Computed values

- tetragonal (P42/nmc) HfO2 with Mg on 3.12% of the cation sites and compensating vacancies on 1.56% of the O sites, stress-free, one quasi-random Hf31MgO63 cell: LDA (remark: not checked against measurements) shortest axis of the pseudocubic unit cell 5.003 Å, intermediate pseudocubic lattice constant 5.004 Å, length of the longest pseudocubic cell edge 5.088 Å
- 4H-SiC, C–vacancy complex (C_Si–Vac_Si), 4H polytype, charge -3, spin 1/2, on the hexagonal site of Si and the quasi-cubic site of Si, about Cs symmetry, nucleus: C with 4 Si at 1.87 to 1.91 Å, 2.91 Å from the atom with the most spin, mean of 2 alike: r²SCAN on HSE06 geometries Voronoi spin population of the atom 0.033 electrons
- surface reaction MoO2Br2_ads → MoO2Br_ads + Br_ads on Mo(110) with 7.1 × 10¹⁴ cm⁻² of preadsorbed CH3, slab area 1.12 × 10⁻¹⁴ cm² per cell: harmonic transition-state theory on rev-vdW-DF2 (remark: this method missed its lab check on clean surfaces' barriers; only an estimate, as no saddle converged; may be too fast, as any rise to the separated fragments isn't counted) log10 kf(200 °C) in s⁻¹ 6.0, log10 kf(300 °C) in s⁻¹ 7.1, log10 kf(400 °C) in s⁻¹ 7.9, log10 of the reactive uptake coefficient at 300 °C, excluding site blocking by the layer 0.0
- amorphous In-Ga-Zn-O (In:Ga:Zn = 2:1:2), 17 non-hydroxyl O atoms (those within 4 Å of the defect) at an O vacancy holding two H (charge +2; as one H on metal and a hydroxyl; the missing O was bonded to 2 In, 1 Ga and 1 Zn; nearest metals Zn at 1.9 Å, In at 2.2 Å, Ga at 2.4 Å, In at 2.6 Å and Zn at 3.2 Å): r²SCAN (remark: not checked against measurements; a learned potential made the glass; without the cell's charged background, about 0.2 eV higher per unit of positive charge) mean initial-state chemical shift in O 1s binding energy with respect to the same sites in the defect-free host 0.16 eV
- fluorinated β-Ga2O3(010), with 11.6 F per nm², ligand transfer F* + SiHCl(CH3)2 → Cl* + SiHF(CH3)2, which hands Cl to a top Ga atom (originally bonded to 3 F and 2 O), 1.37 nm² cell: transition-state theory on rev-vdW-DF2//r²SCAN+rVV10 (remark: r2SCAN+rVV10 missed its lab check on barriers; the surface is metastable, as it has a lower form) log10 of the rate per empty site in s⁻¹ for gas-phase reactant at 1 Torr crossing the barrier at 150 °C 1.9, log10 of the rate per empty site in s⁻¹ for gas-phase reactant at 1 Torr crossing the barrier at 250 °C 1.4, log10 of the rate per empty site in s⁻¹ for gas-phase reactant at 1 Torr crossing the barrier at 350 °C 1.1, lg(k/s⁻¹) at 150 °C, reactant already adsorbed 4.3, lg(k/s⁻¹) at 250 °C, reactant already adsorbed 5.7, lg(k/s⁻¹) at 350 °C, reactant already adsorbed 6.6
- V_O defect in the interface region of a-HfO2 on a-InGaZn4O7, 0.2 Å into the a-HfO2 from interface 1: HISS (remark: one site in one model; one charge is only metastable; the defect moves or rebonds away from this site; a lower structure may be missing; the same calculation in HSE06 missed its lab check) +2/0 CTL referenced to the VBM of amorphous InGaZn4O7 5.21 eV
- hydroxylated wurtzite ZnO(0001), with 5.6 bridging OH per nm², surface Zn atom (bonded to 3 O, and to Cl of the adsorbate; 1.3 Å below the adsorbate-free surface's top heavy atom) beside reacted SiCl4 (split into Cl3Si (on O) and Cl (on Zn)), coverage 0.92 per nm²: r²SCAN ΔSCF on r²SCAN+rVV10 geometries (remark: its lab check passed, but had no case like this; the slab has an unscreened polarization field; the slab's own field lowers the top's lines by roughly 0.2 eV against the substrate's; its calibration, in a metal, may not carry over; other products may be lower) Zn 2p3/2 core-level binding energy (CLBE, from the surface's pre-adsorption vacuum level, aligned to one measured peak) 1024.12 eV
- reaction Ru(tmm)(CO)3(g) + 1/2 Si2H6(g) → RuSi(s) + 2 C2H4(g) + 3 CO(g) + 1/2 H2(g), tmm: trimethylenemethane: ωB97M-V with measured sublimation enthalpies and rev-vdW-DF2's formation energy of the solid (remark: this method missed its lab check) ΔH(298 K) of reaction -0.29 eV
- perovskite CaTiO3 with 1 Ti replaced by Mg and 2 Ca by La in a supercell of 8 formula units, lowest-energy configuration found, zero stress, space group P1, pseudocubic axes a ≤ b ≤ c, single-domain response at 0 K and constant strain: LDA (remark: the same calculation in r2SCAN+rVV10 missed its lab check; the perovskite cell's tilts and polarity may come from its cation order; functionals disagree on how polar it is; the cell is polar, so this may be a frozen ferroelectric's response; r2SCAN+rVV10 overestimates undoped CaTiO3's permittivity) dielectric constant along a between fields of ±1 MV/cm 103, dielectric polarisation induced along a by a 1 MV cm⁻¹ field in the lower-permittivity sense 8.98 μC/cm2, energy-storage density W at E = 1 MV/cm (E ∥ a, stiffer sense) 4.16 J/cm³, ΔPa at E = 1 MV/cm (softer polarity) 9.10 μC/cm2, energy-storage density W at E = 1 MV/cm (E ∥ a, softer sense) 4.17 J/cm³
- the reaction IrF2* + H* → IrF* + HF* on Al/Ir-terminated IrAl(110): harmonic transition-state theory on r²SCAN+rVV10//rev-vdW-DF2 (remark: the same calculation in rev-vdW-DF2 missed its lab check on barriers; the surface itself rearranges; a lower path, on which other bonds change too, may exist; only an estimate, as no saddle converged; further bonds break past the saddle) log10 of the forward rate constant in site⁻¹ s⁻¹ at 200 °C and unit coverages -2.4, log10 of the forward rate constant in site⁻¹ s⁻¹ at 300 °C and unit coverages 0.3, log10 of the forward rate constant in site⁻¹ s⁻¹ at 400 °C and unit coverages 2.1, log10 of the reverse rate coefficient in s⁻¹ per surface site at 300 °C, for unit coverages of the reacting species 5.2
- gas-phase reaction WO2H2 → WO2H + H: a collision-limit estimate on ωB97M(2)//PBE0-D3(BJ) (remark: not checked against measurements) log10 of the upper-bound first-order rate constant (s⁻¹) in the high-pressure limit at 200 °C -20.4, log10 of the upper-bound first-order rate constant (s⁻¹) in the high-pressure limit at 300 °C -13.8, log10 of the upper-bound first-order rate constant (s⁻¹) in the high-pressure limit at 400 °C -9.2
- dissociation of adsorbed C2H2 into adsorbed CHC and H on Ir(111): r²SCAN+rVV10//rev-vdW-DF2 (remark: not checked against measurements) ΔE of reaction with adsorbates at infinite separation 0.46 eV
- the gas-phase dissociative electron attachment e⁻ + Rh(acac)(C2H4) → Rh(acac)⁻ + C2H4, acac: acetylacetonato: r²SCAN-D4//ωB97X-D3(BJ) (remark: not checked against measurements; a ground state's spin is unsure) thermochemical onset at 0 K 1.38 eV
- cyclo-C(CH2CH3)CH2CH2CHCH_ads at the Co(0001) surface: rev-vdW-DF2 (remark: this method missed its lab check) reaction energy of formation from gaseous CH4 and gaseous H2 5.15 eV
- H-covered Ge(110), reaction SiH4(g) + H* → SiH3* + H2(g) (exchange with a surface group; the molecule's Si atom gives one of its own H atoms to the leaving group, and takes the surface's) at a surface Ge atom, 1.36 nm² cell: ωB97M-V//r²SCAN+rVV10 (remark: not checked against measurements) reactant adsorption energy (negative if bound) -0.17 eV, overall reaction energy, from separated reactants to separated products -0.18 eV, reaction energy to the adsorbed product state, referenced to the separated reactants, before desorption -0.23 eV, energy of desorption of the gaseous product 0.05 eV
- indium zinc oxide (amorphous, 1 In per 3 Zn), O atom (neighbours Zn at 1.95 Å (which has 4 O), Zn at 2.00 Å (4 O), Zn at 2.03 Å (4 O), Zn at 2.10 Å (4 O)), pristine structure from quench run 4, 1 eV line broadening, absolute energy scale set by the measured peak of ZnO: r²SCAN with a full core hole (remark: such values missed their lab check; a learned potential made the glass) rising-edge energy at 0.25 Mb in the O K-edge absorption spectrum 531.95 eV, absorption-weighted mean photon energy ⟨E⟩ at the O K edge from 528 to 548 eV 538.39 eV, O K-edge XAS peak position (1st of 2 peaks) 534.2 eV, O K-edge absorption peak energy (2nd of 2 peaks) 538.3 eV